Calculations on a Si atom (bonded to 2 Cl, and to N and Ti of the surface) of intact adsorbed SiCl2 on clean (100) surface of TiN (surface concentration Γ = 0.86 nm⁻²) with r2SCAN+rVV10 yield a d_Si-Cl of 2.17 Å, a Si–N(surf) bond length of 1.80 Å, a Si–Ti(surf) bond length of 2.48 Å and a height h above the top non-H atom of the adsorbate-free slab of 1.8 Å.
With r2SCAN+rVV10, we obtain for a surface Si atom (bonded to Cl and Ge, and to 2 O of the adsorbate; 1.2 Å below the adsorbate-free surface's top heavy atom) beside reacted O3 (split into 2 × O (on Si) and O (on Ge and Si)) on Si0.5Ge0.5(100)-(2×1):Cl with one Cl per dimer atom (surface concentration Γ = 0.82 nm⁻²) (remark: one random arrangement of the alloy; other products may be lower) a d_Si-Cl of 2.02 Å, a d_Si-Ge of 2.41 Å, a shortest Si–O bond length to the adsorbate of 1.61 Å and a d_max(Si–O) to the adsorbate of 1.62 Å.